With r2SCAN, we obtain for Ti3Nb2N5 (space group No. 166) a formation energy of -1.7 eV/atom.
With SevenNet-0 (machine-learned potential), we obtain for LiSrLaTi3O9 (space group P3m1) a formation energy of -3.1 eV/atom.
Calculations on a 2D sheet of BiIn3Se3Te3 with MACE-MPA-0 (machine-learned potential) yield a formation energy of -0.4 eV/atom.
With PBE, we obtain for ordered Sn0.5Ge0.5C7 (space group No. 115) a formation energy of 1.0 eV/atom.
Calculations on ordered In0.125Ga0.625Al0.25P (space group No. 8) with PBE yield a formation energy of -0.4 eV/atom.
Calculations on ZnLu2O4 (space group No. 139) with MACE-MPA-0 (machine-learned potential) yield a formation energy of -2.8 eV/atom.
Calculations on Ba2BiTaO6 (space group No. 12) with PBE yield a formation energy of -2.5 eV/atom.
Calculations on HfSnSe4 (space group I-4) with PBE yield a formation energy of -0.6 eV/atom.
With PBE, we obtain for spinel ZnY2Se4 a formation energy of -1.5 eV/atom.
With PBE+D3(BJ), we obtain for CuAl3 (space group No. 123) a formation energy of -0.1 eV/atom.
With SevenNet-0+D3(BJ) (machine-learned potential), we obtain for K2CaH2Br2 (space group P4/mmm) a formation energy of -1.3 eV/atom.
Calculations on Sr3Sb4 (space group Fdd2) with MACE-MPA-0 (machine-learned potential) yield a formation energy of -0.8 eV/atom.
With PBE, we obtain for Zr5SiN8 (space group R-3m) (remark: doubtful: it includes the strain energy of another functional's geometry) a formation energy of -1.3 eV/atom.
With PW91, we obtain for MoB2 (space group P63/mmc) (remark: doubtful: it includes the strain energy of another functional's geometry) a formation energy of -0.4 eV/atom. Measurements on MoB2 (hexagonal, P6/mmm) find a formation enthalpy of -96.3 kJ/mol (298 K).
With r2SCAN+D4, we obtain for Ga4TeSe3 (space group P3m1) (remark: doubtful: it includes the strain energy of another functional's geometry) a formation energy of -0.6 eV/atom.
With SevenNet-l3i5 (machine-learned potential), we obtain for LiLaHfZrO6 (space group No. 82) a formation energy of -3.2 eV/atom.